Calculated properties

La-Au-Zn compound LaAu₂Zn₂ (space group I4/mmm) | GAM | ΔE_f -0.25 eV/atom
barium tantalum oxide (Ba₂TaO₄) (space group I4/mmm) | HSE06 | N(E) within ~0.2 eV of E_F 0.255 states/eV per atom
CrS2, sheet | HSE06 (remark: not the ground state) | calculated band gap E_g 0.00 eV
C₈H₈Br₄ (space group P2₁/c), +0.75% biaxial strain in the (001) plane | TPSSh | calculated band gap E_g 4.31 eV
ordered Cd₀.₅Zn₀.₅Te (space group Pna2₁), -2.4% uniaxial strain along [001] | HSE06 | calculated band gap E_g 1.91 eV
Ba₂Al₂P₂O (space group I4/mmm) | PBEsol | calculated band gap E_g 0.00 eV
Pd-Ni-Au compound PdNiAu₆ (space group I4/mmm) | PET-OMat-S (machine-learned potential) | G_Hill 19.88 GPa | polycrystalline Young's modulus (Hill) 57.00 GPa | elastic stiffness coefficient c11 168.0 GPa | elastic stiffness coefficient c12 119.1 GPa | elastic stiffness coefficient c13 142.4 GPa | elastic stiffness coefficient c33 156.0 GPa
C₂Cl₄N₃P (space group Cmcm), at 1.5 GPa | rVV10 (remark: doubtful) | electron band mass 2.86 m_e